Calculated properties

| compound | space group | theory | correction by AFQMC to the cohesive energy [eV per atom] |
|---|---|---|---|
| BaB2S4 | No. 9 | AFQMC on cohesion (against r²SCAN+rVV10) | -0.14 |